{"formula": "MgGeSn2N4", "sg": "C2", "case": "applied [001]–[010] shear of +1.5%", "xc": "HSE06@PBE", "calculated Eg (direct) [eV]": 1.504}
{"formula": "AlB3P4", "sg": "P-43m", "case": "uniaxial strain ε = +4.5% along [111]", "xc": "GW (G0W0 from PBE)", "calculated Eg (direct) [eV]": 1.271}
{"formula": "NaLuS2", "sg": "R-3m", "xc": "PBE0@PBE", "calculated Eg (direct) [eV]": 5.150}
{"formula": "ordered Cd0.5Zn0.5Te", "sg": "P-4m2", "case": "uniaxial strain ε = -1.5% along [100]", "xc": "GW (G0W0 from PBE)", "calculated Eg (direct) [eV]": 1.607}
{"formula": "InGaAl4N6", "sg": "Cm", "case": "+1.6% biaxial strain in the (100) plane", "xc": "r2SCAN+rVV10", "calculated Eg (direct) [eV]": 2.890}
{"formula": "Y2Al3B3N8", "sg": "Pm", "xc": "LAK", "calculated Eg (direct) [eV]": 2.019}
{"formula": "ordered Si0.5Ge0.5", "sg": "C2/c", "case": "external pressure of 1.5 GPa", "xc": "DFT (PBEsol)", "calculated Eg (direct) [eV]": 0.568}
{"formula": "CuBiOTe", "sg": "P4/nmm", "case": "ε_biax = +1% in the (001) plane", "xc": "DFT (r2SCAN)", "remark": "doubtful: the gap is so narrow that the bands may be crossed or inverted", "calculated Eg (direct) [eV]": 0.226}